Computed values

At the PBEsol+D3 level, Ca$_2$CuO$_2$Cl$_2$ (space group I4/mmm) (+2% (001) biaxial strain) shows a N(E) within ~0.2 eV of E$_F$ of 0.137 states/eV per atom. At the PBE+D3(BJ) level, SnPt$_2$Se$_6$ (space group P$\bar{3}$m1) (uniaxial strain ε = +2% along [0001]) shows a N(E) within ~0.2 eV of E$_F$ of 0.155 states/eV per atom, a ΔE vs. the undeformed cell of 0.712 meV per atom and an axial stress under uniaxial loading (tensile positive) of 0.542 GPa. At the PBE level, B2 YZn (+2% (111) biaxial strain) shows a N(E) within ~0.2 eV of E$_F$ of 1.127 states/eV per atom, a Fermi-surface average of v$_F$ of 3.075 10⁵ m/s, a ΔE vs. the undeformed cell of 7.123 meV per atom and an average of the two in-plane principal stresses (tension taken as positive) of 2.460 GPa. According to PBE, LaPdInO$_4$ (space group I4mm) (remark: doubtful) has a N(E) within ~0.2 eV of E$_F$ of 0.109 states/eV per atom. According to PBE+U, K2LiMnF6 (space group Fm-3m) has a N(E) within ~0.2 eV of E$_F$ of 0.409 states/eV per atom, a spin polarization ratio near the Fermi energy of 100 % and a maximum site-projected spin moment of 3.881 Bohr magnetons. At the PBE level, Hg$_2$AsI (space group R3m) (-1.6% (0001) biaxial strain) shows a N(E) within ~0.2 eV of E$_F$ of 0.092 states/eV per atom, a ΔE vs. the undeformed cell of 4.446 meV per atom and an average of the two in-plane principal stresses (tension taken as positive) of -1.236 GPa. At the PBEsol level, TaNb$_2$WC$_4$ (space group Pmm2) (under biaxial strain of +4.5% in the (001) plane, other dimensions fixed) shows a N(E) within ~0.2 eV of E$_F$ of 0.724 states/eV per atom, a ΔE vs. the undeformed cell of 100.7 meV per atom and an average of the two in-plane principal stresses (tension taken as positive) of 29.90 GPa. According to LDA, MoC (space group P6$_3$/mmc) (lattice parameters set to MoN values) has a N(E) within ~0.2 eV of E$_F$ of 0.334 states/eV per atom. At the PBE level, CoPt$_2$Si$_6$ (space group I4/mmm) shows a N(E) within ~0.2 eV of E$_F$ of 0.167 states/eV per atom. According to PBEsol, Cs$_3$Bi$_2$ (space group C2/c) (uniaxial strain ε = -1% along [100]) has a N(E) within ~0.2 eV of E$_F$ of 1.165 states/eV per atom, a ΔE vs. the undeformed cell of 0.194 meV per atom and an axial stress under uniaxial loading (tensile positive) of -0.105 GPa. At the LDA level, Cr$_2$PBr$_2$I (space group Pmm2) shows a N(E) within ~0.2 eV of E$_F$ of 0.331 states/eV per atom, a spin polarization ratio near the Fermi energy of 98.89 % and a maximum site-projected spin moment of 3.005 Bohr magnetons. At the PBE level, Fe$_3$CdSn (space group R3m) (+0.75% (0001) biaxial strain) shows a N(E) within ~0.2 eV of E$_F$ of 0.929 states/eV per atom, a spin polarization ratio near the Fermi energy of -43.55 %, a maximum site-projected spin moment of 2.266 Bohr magnetons, a ΔE vs. the undeformed cell of 0.836 meV per atom and an average of the two in-plane principal stresses (tension taken as positive) of 1.443 GPa.